{"compound": "Ba₃CaAu", "space_group": "Pm3̄m", "method": "DFT-r2SCAN", "shear modulus G [GPa]": 8.7, "Young's modulus (Y) [GPa]": 22.2, "Poisson's ratio": 0.28, "density [g/cm^3]": 4.00, "B [GPa]": 16.8, "universal elastic anisotropy (AU)": 0.06}